First-principles data

## Rh4Sn3As (Pm)
DFT (r2SCAN) results
maximum ρλ over the transport axes: 38.2 ×10⁻¹⁶ Ω m²